rev-vdW-DF2 gives CHOH coadsorbed with EtCp on Ru(0001) (EtCp preadsorbed at 1.9 nm⁻²) (A = 1.59 nm²) (remark: an adsorbed state may be short-lived) a shortest C–Ru bond length between adsorbate and surface of 2.06 Å, a shortest O–Ru bond length between adsorbate and surface of 2.24 Å, an intra-adsorbate C–H bond length of 1.11 Å, an intra-adsorbate C–O bond length of 1.50 Å and an intra-adsorbate O–H bond length of 0.98 Å.
transition-state theory on r²SCAN+rVV10 gives the reaction HfCp(NMe2)3 → C11H22HfN3* + H* (by C-H scission; HfCp(NMe2)3 = (cyclopentadienyl)tris(dimethylamido)hafnium) at a full inhibitor layer of trimethoxy(propyl)silane (bound by Si(nPr)(OMe)3 → SiC5H13O2* + CH2O* + ½ H2; 2.0 per nm²) on clean W(110) surface (lateral cell area 1.48 nm², under 10 Pa of gas) (remark: not checked against measurements; a product has no bond to the surface, and might desorb; the inhibitors move aside, over an unknown barrier; with estimated vibrations) a log10 of the rate constant of the reverse reaction in s⁻¹ at 250 °C of 4.6.